First-principles data

Q: What does PET-OMATPES (a learned potential that was trained on r2SCAN), at its own relaxed structure and not DFT's give for rock-salt ZrN [Fm-3m, #225]?
A: The formation energy is -1.95 eV/atom.
Experimentally, it has a formation enthalpy of -87 kcal/mol (298 K).